LAK on r2SCAN geometries gives an H atom (neighbours Zn at 1.77 Å (which has 4 O), In at 2.38 Å (5 O); nearest O at 2.29 and 2.43 Å) with the most spin in its sphere at interstitial H (charge 0; as H on metal; nearest metals Zn at 1.8 Å, In at 2.4 Å, Zn at 2.6 Å, In at 2.7 Å and Zn at 2.8 Å) in InGaZnO₄ in a low-density amorphous state at 5.24 g/cm³ (remark: a learned potential made the glass; the structure isn't a minimum in HSE06; this form is never the stable one in HSE06) a net s spin on the atom (in its PAW sphere) of 0.211 electrons.